Computed values

r²SCAN+rVV10 gives the 121Sb Mössbauer spectrum of AuTlSb [Pna21] a mean isomer shift against InSb of -0.98 mm/s.
DFT-r2SCAN predicts that the 121Sb Mössbauer spectrum of Sr2Rh4AgSb3 [P-4m2] has a mean isomer shift against InSb of 1.69 mm/s.